Calculated properties

Calculations on NaLiAg₆Ni₂Pd₂O₁₂ (space group R3, No. 146) (temperature: 600, bands: hse06, carriers: electrons, doping: 19) with r²SCAN's bands fitted to HSE06's (with spin-orbit coupling) yield a band gap used in the calculation (HSE06 with spin-orbit coupling) of 1.58 eV.

With strained cells' levels (r²SCAN, without spin-orbit coupling), we obtain for ZnCo₂Se₄ (space group Fd3̄m, No. 227) (temperature: 600, bands: hse06, carriers: electrons, doping: 19) an electron DP constant of 2.1 eV.

Calculations on Tl2HfF6 (space group P-3m1) with r²SCAN+rVV10 yield a total magnetic moment per atom of 0.0 Bohr magnetons per atom.

With HSE06, we obtain for TlBiW2O8 (space group C2/c) a calculated band-gap energy of 3.7 eV.

With r²SCAN, from the optical spectrum, we obtain for Ca₄TlPb₃ (space group R3̄m, No. 166) an intraband plasma energy ħω_p of 6.53 eV.

With r2SCAN, we obtain for a (001)-oriented surface of LuO(NO₃) (space group I4̄, No. 82) (remark: perhaps lowered by a distortion) a surface formation energy of 0.3 J/m^2.

Calculations on ReRuAl (210) (space group P4mm, No. 99) with PBEsol yield a work function Φ of 4.6 eV.

With the Boltzmann equation for a metal (r²SCAN, scaled by Ziman's formula, with PBEsol's spin-orbit correction), we obtain for RhIr2Sn3 (space group Pmc21) (spin-orbit: if heavy) a ρ_ph(77 K) from Ziman's formula (r2SCAN, with any SOC correction) of 1.28 μΩ cm.

Calculations on BeAl₃₁As₃₂ (space group P4̄3m, No. 215) with r²SCAN, Reuss's bound at 300 K yield a Reuss bulk modulus K_R at 300 K (r2SCAN) of 73.8 GPa.

Calculations on Bi₂Te (space group P3̄m1, No. 164) with r2SCAN yield a mean atomic volume of 36 Å³ per atom.

Calculations on Ga₂Al₃SI₉ (space group P1, No. 1) with Meep, on r²SCAN with the gap of HSE06 yield a WGP ER (λ = 193 nm) of 48.5 dB and a wire grid polarizer transmission (193 nm) of 28 %.

With r²SCAN, from the optical spectrum, we obtain for Hf₃TaV₃C₃Cl₈ (space group P3m1, No. 156) (wavelength: 555, thickness: 200) an intraband plasma energy ħω_p of 2.00 eV.